DFT results

Crystal, Symmetry, Theory, Result
UPt2, Cmcm, DFT-r2SCAN, ρ 17.68 g cm⁻³; energy above the convex hull of competing phases 47 meV per atom; cohesive energy per atom 6.52 eV/atom; DOS(EF) 0.68 per eV per atom
Sc2AlC2Cl, R3m, r2SCAN+rVV10, ρ 3.41 g cm⁻³; energy above the convex hull of competing phases 79 meV per atom; cohesive energy per atom 5.88 eV/atom